DFT results

According to HSE06 ΔSCF on r2SCAN geometries, a Ga atom (with a share of the trapped electrons; neighbours O at 1.87, 1.95 and 1.96 Å; nearest metal In at 3.06 Å; 1.57 Å from the defect) at an O vacancy (charge 0; the missing O was bonded to 3 In and 1 Ga; nearest metals Ga at 1.6 Å, In at 2.1 Å, In at 2.3 Å, In at 2.6 Å and In at 3.2 Å) in amorphous In-Ga oxide (In:Ga = 1:1) (remark: not checked against measurements; a learned potential made the glass) has a Ga 2p binding energy relative to the average for gallium in the defect-free film of -0.85 eV.

At the LAK ΔSCF on r2SCAN geometries level, a Ga atom (with a share of the trapped electrons; neighbours O at 1.86, 1.97 and 1.98 Å; nearest metal Ga at 2.51 Å; 1.26 Å from the defect) at an O vacancy (charge 0; the missing O was bonded to 3 Ga; nearest metals Ga at 1.3 Å, Ga at 1.4 Å, Ga at 3.0 Å, Ga at 3.2 Å and Ga at 3.5 Å) in amorphous Ga-Zn oxide (Ga:Zn = 5:1) (remark: not checked against measurements; a learned potential made the glass; includes a lasting rearrangement of the glass) shows a Ga 2p binding energy relative to the average for gallium in the defect-free film of -0.22 eV.

According to LAK ΔSCF on r2SCAN geometries, a Ga atom (neighbours O at 1.82, 1.83 and 1.83 Å; H at 1.64 Å; nearest metal Ga at 3.14 Å; 1.64 Å from the defect) at an O vacancy holding two H (charge +2; as one H on metal and a hydroxyl; the missing O was bonded to 1 In and 2 Ga; nearest metals Ga at 1.9 Å, In at 2.1 Å, Ga at 2.5 Å, In at 3.1 Å and Ga at 3.5 Å) in amorphous In-Ga-Zn oxide (In:Ga:Zn = 2:3:1) (remark: not checked against measurements; a learned potential made the glass; without the cell's charged background, about 0.2 eV higher per unit of positive charge) has a Ga 2p binding energy relative to the average for gallium in the defect-free film of 0.01 eV.

According to HSE06 ΔSCF on r2SCAN geometries, a metal with a share of the trapped electrons at an O vacancy holding one H (charge -1; with two electrons trapped on metals) in a-In-Ga-O (cation ratio In:Ga = 3:1) (remark: not checked against measurements; a learned potential made the glass; without the cell's charged background, about 0.2 eV higher per unit of positive charge; most sites may ionize in a larger cell; some sites aren't minima in HSE06; some sites include a lasting rearrangement of the glass; most sites are probably less stable than at charge +1) has a Ga 2p BE shift vs. the defect-free film's Ga mean (average of 8 Ga sites) of -0.53 eV, a minimum Ga 2p core-level binding-energy shift over 8 Ga sites (relative to the Ga mean in the defect-free film) of -0.91 eV, a Ga 2p chemical shift with respect to the average Ga 2p binding energy in the defect-free film, highest of 8 sites where that atom is gallium of -0.12 eV, an In 3d BE shift vs. the defect-free film's In mean (average of 25 In sites) of -0.50 eV, a minimum In 3d core-level binding-energy shift over 25 In sites (relative to the In mean in the defect-free film) of -0.89 eV and an In 3d chemical shift with respect to the average In 3d binding energy in the defect-free film, highest of 25 sites where that atom is indium of 0.25 eV.

According to r2SCAN ΔSCF, the chlorine-sulfur pair (Cl_{O}–S_{O}) in beta-Ga2O3 (charge +1, on the O site with 3 Ga at 1.84 to 1.94 Å, atom: Ga with 4 O at 1.90 to 2.07 Å, 1 S at 2.29 Å and 1 Cl at 2.47 Å, 2.3 Å from the defect) (remark: such values missed their lab check, which had only other elements) has a Ga 2p core-level shift relative to the same site in the perfect crystal of 0.70 eV, a Ga 2p core-level binding energy shift relative to the average over Ga sites in the perfect crystal of 0.66 eV, an initial-state component of the gallium 2p XPS chemical shift, referenced to the same crystallographic site in the defect-free host of 0.99 eV and a ΔEB(Ga 2p) due to final-state effects (vs. the same site in the pristine host) of -0.29 eV.

According to r2SCAN ΔSCF, a Ga atom (neighbours O at 1.84, 1.85, 1.90, 1.94 and 2.03 Å; nearest metal Zn at 2.98 Å; 2.53 Å from the defect) at interstitial H (charge +1; as a hydroxyl; nearest metals Zn at 2.4 Å, Ga at 2.5 Å, Ga at 2.5 Å, In at 2.7 Å and In at 2.8 Å) in amorphous indium gallium zinc oxide with an atomic ratio of In:Ga:Zn = 1:4:1 (remark: not checked against measurements; a learned potential made the glass; without the cell's charged background, about 0.2 eV higher per unit of positive charge) has a Ga 2p binding energy relative to the average for gallium in the defect-free film of -0.27 eV.

According to HSE06 ΔSCF on r2SCAN geometries, a Ga atom (with a share of the trapped electrons; neighbours O at 1.94, 1.97 and 2.06 Å; nearest metal Zn at 2.44 Å; 3.0 Å from the defect) at interstitial H (charge -1; as a hydroxyl; nearest metals Ga at 2.4 Å, Zn at 2.7 Å, Ga at 2.7 Å, Ga at 3.0 Å and Zn at 3.1 Å) in a-Ga-Zn-O (cation ratio Ga:Zn = 2:1) (remark: not checked against measurements; a learned potential made the glass; metals trap two of the electrons; without the cell's charged background, about 0.2 eV higher per unit of positive charge) has a Ga 2p binding energy relative to the average for gallium in the defect-free film of -0.54 eV.